DFT results

| formula | symmetry | system | functional | result |
|---|---|---|---|---|
| LaV<sub>x</sub>Rh<sub>1−x</sub>O<sub>3</sub> (x = 0.75) | P2<sub>1</sub>/c, monoclinic | randomly mixed alloy | r2SCAN+U | mean V–O NN distance 2.01 Å; mean Rh–O NN distance 2.05 Å |
| Mo<sub>3</sub>S<sub>2</sub>Se<sub>2</sub> | R-3, rhombohedral | randomly mixed alloy | DFT-r2SCAN | mean Mo–S NN distance 2.45 Å; mean Mo–Se NN distance 2.58 Å |
| SnS<sub>1−x</sub>Te<sub>x</sub> (x = 0.5) | Pnma, orthorhombic | randomly mixed alloy | r2SCAN+rVV10 | mean Sn–S NN distance 2.65 Å; mean Sn–Te NN distance 2.96 Å |
| Sn(Se<sub>1−x</sub>Te<sub>x</sub>)<sub>2</sub> (x = 0.3705) | P-3m1, trigonal | randomly mixed alloy | r2SCAN+rVV10 | mean Sn–Se NN distance 2.74 Å; mean Sn–Te NN distance 2.92 Å |
| Mn<sub>x</sub>Ga<sub>1−x</sub>Pd<sub>2</sub> (x = 0.25) | Pnma, orthorhombic | randomly mixed alloy | DFT-r2SCAN | mean Mn–Pd NN distance 2.70 Å; mean Ga–Pd NN distance 2.67 Å |
| Pd<sub>1−x</sub>Co<sub>x</sub> (x = 0.746) | Fm-3m, cubic | randomly mixed alloy | DFT-r2SCAN | average first-neighbour Pd–Pd interatomic distance 2.64 Å; mean Pd–Co NN distance 2.61 Å; average first-neighbour Co–Co interatomic distance 2.54 Å |
| ScMg<sub>1−x</sub>Al<sub>x</sub> (x = 0.767) | Pm-3m, cubic | randomly mixed alloy | DFT-r2SCAN | mean Sc–Mg NN distance 3.00 Å; mean Sc–Al NN distance 2.95 Å |
| Ti2In0.5Ga0.5N | P63/mmc | random alloy | DFT-r2SCAN | mean Ti–In NN distance 2.89 Å; mean Ti–Ga NN distance 2.86 Å; average first-neighbour In–In interatomic distance 3.07 Å; mean In–Ga NN distance 3.03 Å; average first-neighbour Ga–Ga interatomic distance 2.99 Å |
| ZnTe<sub>1−x</sub>Se<sub>x</sub> (x = 0.756) | F-43m, cubic | randomly mixed alloy | r2SCAN+rVV10 | mean Zn–Te NN distance 2.60 Å; mean Zn–Se NN distance 2.46 Å |
| CdSn0.633Si0.367P2 | I-42d | random alloy | r2SCAN+rVV10 | mean Sn–P NN distance 2.50 Å; mean Si–P NN distance 2.27 Å |
| Mg0.25Mn0.75CuSb | F-43m | random alloy | DFT-r2SCAN | mean Mg–Cu NN distance 2.66 Å; mean Mn–Cu NN distance 2.64 Å |
| W<sub>x</sub>Te<sub>1−x</sub>S<sub>2</sub> (x = 0.744) | R3m, rhombohedral | randomly mixed alloy | r2SCAN+rVV10 | mean W–S NN distance 2.42 Å; mean Te–S NN distance 2.72 Å |